Simulation summary

DFT-HSE06 run on Zr₂PdAl₃ (space group No. 166) finished: elastic stiffness c33 = 263.1 GPa, elastic stiffness c44 = 76.31 GPa, polycrystalline Poisson's ratio ν (Hill average) = 0.240, polycrystalline P-wave velocity = 6.458 km/s, shear sound speed (polycrystalline) = 3.775 km/s, θD from the mean sound velocity = 482.0 K
DFT-HSE06 run on HfPtZnCu (space group I-4m2) finished: theoretical VBM–CBM gap = 0.00 eV
vdW-DF-C09 run on Mo2IrAl9 (space group P312) (remark: doubtful: it includes the strain energy of another functional's geometry) finished: E_form = -0.26 eV/atom
rSCAN run on Li₂LaBiSe₄ (space group No. 10) (remark: doubtful: it includes the strain energy of another functional's geometry) finished: E_form = -1.38 eV/atom
B1WC run on SrLaAgSe₃ (space group No. 63) finished: theoretical minimum direct band gap = 2.685 eV
DFT-r2SCAN run on KYS₂ (space group No. 166), -1% (112̄0) biaxial strain finished: frequency of the lowest Γ-point optical mode (negative values denote imaginary frequencies) = 110.7 cm^-1, ε∞ (isotropic average) = 4.457, zero-frequency electronic refractive index (directional average) = 2.111
DFT-PBEsol run on Ga₂AlP₂As (space group No. 119), at p = 1 GPa finished: frequency of the lowest Γ-point optical mode (negative values denote imaginary frequencies) = 82.65 cm^-1, lattice thermal conductivity at 300 K, averaged over x, y and z = 28.92 W m⁻¹ K⁻¹, κ_lat ⊥ c at 300 K = 31.71 W m⁻¹ K⁻¹, mean κ_lat of the monoisotopic crystal at T = 300 K = 29.38 W m⁻¹ K⁻¹
HSE03 run on CuNiO₂ (space group No. 12) (remark: doubtful: it relaxed to a cell whose proportions differ from the given one's by over 8%) finished: V/N = 10.4 Å³ per atom